Calculated properties

Formula & System & Functional & Remark & Result \\
\hline
CoPt (001) [P4/mmm]/YOF (0001) [R$\bar{3}$m] stack & - & r²SCAN+rVV10 with HSE06 band edges & this method failed a lab check: a barrier's change between two metals on one substrate & n-SBH 2.65 eV; p-SBH 4.01 eV \\
HfN(111)/GaN(0001) interface with Be substituted for Ga & 2.85×10¹⁴ per cm² & HSE06 hybrid DFT & another sort of site lies lower; a lone dopant may differ; an idealized interface; the same calculation in r2SCAN failed its lab check on Si and Ge & electron barrier change due to interface doping, Φ$_{Bn}$(doped) − Φ$_{Bn}$(clean) 1.01 eV \\